First-principles data

1. NaTa2Mo2C4F (P4/nmm): r2SCAN ΔEf -0.72 eV atom⁻¹
2. B1 LiF(100) deposited on orthorhombic P2O5(100): r²SCAN+rVV10 with HSE06 band edges valence band lineup (LiF measured from P2O5) 1.75 eV, conduction band lineup (LiF measured from P2O5) 5.99 eV
3. P63mc MgTe(10-10) on Immm CsS(010): r²SCAN+rVV10 ideal work of separation (W_sep) 0.443 J m-2, minimum distance across the interface d_min 2.51 angstrom, dipole-induced potential shift at the interface 2.06 eV
4. trigonal Se(10-10) on a hexagonal BaAgSb(10-12) substrate: r²SCAN+rVV10 ideal work of separation (W_sep) 0.846 J m-2, minimum distance across the interface d_min 2.57 angstrom, dipole-induced potential shift at the interface 0.560 eV
5. cubic TiN(100) on a trirutile ZnSb2O6(100) substrate: r²SCAN+rVV10 minimum distance across the interface d_min 1.70 angstrom, dipole-induced potential shift at the interface -3.41 eV
6. 4H-CdBr2(0001) deposited on wurtzite-stannite Cu2HgSiSe4(010): r²SCAN+rVV10 with HSE06 band edges valence band lineup (CdBr2 measured from Cu2HgSiSe4) -2.33 eV, conduction band lineup (CdBr2 measured from Cu2HgSiSe4) 0.513 eV
7. cubic Rb2PtCl6(110) deposited on cubic SiGe(110): r²SCAN+rVV10 with HSE06 band edges valence band lineup (Rb2PtCl6 measured from SiGe) -1.85 eV, conduction band lineup (Rb2PtCl6 measured from SiGe) 0.154 eV
8. cubic CdTe(110) deposited on chalcopyrite-type ZnSnSb2(110): r²SCAN+rVV10 with HSE06 band edges valence band lineup (CdTe measured from ZnSnSb2) -0.781 eV, conduction band lineup (CdTe measured from ZnSnSb2) 0.148 eV